First-principles data

| compound | symmetry | theory | remark | result |
|---|---|---|---|---|
| Mn-Ga-Al compound MnGaAl2 | P4_2/mnm, tetragonal | r2SCAN | - | formation energy -0.14 eV per atom |
| VO (vanadium oxide) | Pmmn, orthorhombic | Boltzmann equation in r²SCAN+U | without scattering by spins | ratio of the best direction's lattice thermal conductivity to the worst's at 300 K by the Boltzmann equation in r2SCAN+U 1.32; lattice thermal conductivity in r2SCAN+U at 300 K in the worst direction 55.6 W/(m K); mean lattice thermal conductivity at 300 K by the Boltzmann equation in r2SCAN+U 63.84 W/(m K) |